Calculated properties

Crystal	Symmetry	Functional	Computed energy band gap [eV]
Cs3InP2	Ibam, orthorhombic	sX-LDA	0.8